Simulation summary

crystal  method  VBM of the film relative to the substrate [eV]  CBM of the film relative to the substrate [eV]
tetragonal CaO2(001) on a tetragonal K2PtCl4(001) substrate  r2SCAN+rVV10 with HSE06 band edges  -0.775  1.26
tetragonal MnO2(110) on a cubic CsCl(110) substrate  r2SCAN+rVV10 with HSE06 band edges  -0.800  -5.61
tetragonal AlInAs2(112) [zincblende (110)] on a tetragonal Bi2O2Se(103) substrate  r2SCAN+rVV10 with HSE06 band edges  0.531  0.980
cubic CsAu(110) on a TiO2(110) [P42/mnm] substrate  r2SCAN+rVV10 with HSE06 band edges  2.83  0.527